| formula | space group | functional | imaginary dielectric function ε2 (interband only) at 0.5 eV | imaginary dielectric function ε2 (interband only) at 0.75 eV | imaginary dielectric function ε2 (interband only) at 1 eV | imaginary dielectric function ε2 (interband only) at 1.25 eV | imaginary dielectric function ε2 (interband only) at 1.5 eV | imaginary dielectric function ε2 (interband only) at 2 eV |
|---|---|---|---|---|---|---|---|---|
| TiNbAs | Pmmn | r2SCAN meta-GGA | 97 | 58 | 37 | 28 | 28 | 25 |